DFT results

Formula; Symmetry; Method; ρλ product along the least favorable axis [×10⁻¹⁶ Ω m²]
WC-type zirconium monotelluride; -; DFT-r2SCAN; 175
Pd8B2As; C2/m; DFT-r2SCAN; 17.9
GaY2CaO; P4/mmm; DFT-r2SCAN; 37.1
Sn3Nb2Sc4N3; C2/c; DFT-r2SCAN; 55.7